* Fe₄TaHf in No. 216, neutral Ta-site vacancy (V_Ta), vs. pure elements, 24 atoms/cell: LDA (remark: doubtful: it includes the strain energy of another functional's geometry) defect formation energy 3.65 eV
* Hg2Zn4S3Se3 in P1, neutral Hg vacancy (next to 4 S), 24-atom cell, from the pure elements: LDA (remark: doubtful: it includes the strain energy of another functional's geometry) defect formation energy 2.74 eV
* Au₂PtIrBa₆ in No. 146, neutral Ba-site vacancy (V_Ba) (site 1 of 2), vs. pure elements, 30 atoms/cell: PBEsol defect formation energy 2.32 eV
* Ga₃Cu₄ScO₈ in No. 10, neutral O-site vacancy (V_O) (site 2 of 4), vs. pure elements, 32 atoms/cell: r²SCAN+rVV10 (remark: doubtful: it includes the strain energy of another functional's geometry) defect formation energy 5.20 eV
* BiZnSrH in No. 156, neutral Sr-site vacancy (V_Sr), vs. pure elements, 36 atoms/cell: vdW-DF3-opt1 (remark: doubtful) defect formation energy 4.01 eV
* RbH₄VO₂F₄ in No. 15, neutral H-site vacancy (v_H) (site 1 of 2), vs. pure elements, 24 atoms/cell: HSE06 (remark: doubtful: it includes the strain energy of another functional's geometry) defect formation energy 1.57 eV
* ZrSeTe, neutral Te-site vacancy (V_Te) in a sheet, vs. pure elements, 36 atoms/cell: r2SCAN defect formation energy 2.27 eV
* Ir₄TiLa₂P₃ in No. 115, neutral Ti on the Ir site (Ti_Ir) (site 3 of 3), vs. pure elements, 30 atoms/cell: SG4 (remark: doubtful: it includes the strain energy of another functional's geometry) defect formation energy 2.50 eV
* Mn₃Rb₂Se₄ in No. 72, neutral Se-site vacancy (V_Se), vs. pure elements, 36 atoms/cell: MACE-MPA-0 (machine-learned potential) (remark: not the ground state) defect formation energy 3.07 eV
* Ru₆ZrP₄ in No. 187, neutral P-site vacancy (V_P) (6-fold site), vs. pure elements, 33 atoms/cell: r2SCAN defect formation energy 4.22 eV
* Al₄Au₂YSi in No. 129, neutral Si on the Au site (Si_Au) (5-fold site), vs. pure elements, 32 atoms/cell: r2SCAN defect formation energy 2.45 eV
* RuNi2Al3 in P-3m1, neutral Al-on-Ru antisite, 36-atom cell, from the pure elements: MACE-MPA-0 (machine-learned potential) defect formation energy 1.48 eV